When SbAsO₃ in Pc, No. 7 is calculated with HSE06+D3, of the electrons alone, at long wavelengths, the optical anisotropy Δn is 0.200 and the refractive index n is 2.025.